DFT results

B3LYP-D4/C-PCM predicts that the third transition state in the aqueous cleavage of the Ge-O bond of Ge(OH)2F-OSiH3 (a cluster model of SiGe's oxide) by OH⁻ (3 further explicit waters, etchant at 1 mol/L, associative path; at this point: 2 H transfers) has a distance between the central Ge and the leaving O of 1.795 angstrom and an abs(ν_imag) of 936 cm-1.

B3LYP-D4/C-PCM gives the first transition state in the aqueous cleavage of the Ge-O bond of Ge(OH)3-OSiH3 (a cluster model of SiGe's oxide) by H3PO4 (2 further explicit waters, etchant at 1 mol/L, associative path; at this point: Ge-O forms) a distance between the central Ge and the leaving O of 1.782 angstrom, an abs(ν_imag) of 66 cm-1, a forming Ge–O bond distance of 2.559 angstrom and an angle between the incoming and leaving groups at the reaction center of 176 deg.

B3LYP-D4/C-PCM predicts that the second transition state in the aqueous cleavage of the Ge-O bond of Ge(OH)3-OSiH3 (a cluster model of SiGe's oxide) by acid hydrolysis with H3O⁺ (2 further explicit waters, etchant at 1 mol/L, associative path; at this point: H transfer) has a distance between the central Ge and the leaving O of 1.907 angstrom and an abs(ν_imag) of 493 cm-1.